* amorphous InGaZnO<sub>4</sub> quenched at 3 K/ps, O atom (bonded to 1 In, 1 Ga and 1 Zn at 1.84 to 2.17 Å), sample 8, generated by quenching, no defect introduced: DFT-r2SCAN (remark: such values missed their lab check; a learned potential made the glass) ¹⁷O QCC (C_Q) -3.68 MHz, electric field gradient asymmetry parameter 0.64